We ran DFT-PBEsol on the 180° (010) wall between ferroelectric domains of Pca21 orthorhombic ZrO2 (with the tetragonal pattern kept and the polar layers shifted by half a cell) (remark: not checked against measurements) and found that its wall energy is 264.5 mJ/m², its barrier for the whole wall to move one step (with oxygen staying in its cation tetrahedron) is 51.6 mJ/m² and its change in polarization across the wall (with oxygen staying in its cation tetrahedron) is 108.8 μC/cm².
When the 180° (110) wall between ferroelectric domains of Pca21 orthorhombic Hf0.5Zr0.5O2 (with the tetragonal pattern reversed and the polar layers in register, cations ordered in planes that alternate along b) is calculated with DFT-PBEsol (remark: not checked against measurements), the wall energy is 159.4 mJ/m², the barrier for the whole wall to move one step (with oxygen crossing the cation plane) is 54.5 mJ/m² and the change in polarization across the wall (with oxygen crossing the cation plane) is 133.8 μC/cm².
We ran DFT-PBEsol on the 180° (010) wall between ferroelectric domains of Pca21 orthorhombic HfO2 (with polar layers in register and the tetragonal pattern intact, strained -1% biaxially in the plane normal to the polar axis) (remark: not checked against measurements) and found that its wall energy is 435.3 mJ/m², its barrier for the whole wall to move one step (with oxygen staying in its cation tetrahedron) is 55.7 mJ/m² and its change in polarization across the wall (with oxygen staying in its cation tetrahedron) is 114.8 μC/cm².